Calculated properties

Compound	Space group	System	Theory	Frequency below which heat is carried in 100 nm grains (50%) [cm-1]	Frequency below which heat is carried in 100 nm grains (90%) [cm-1]
MnBaSi₂S₆	C2/c	at 300 K	r²SCAN	54	411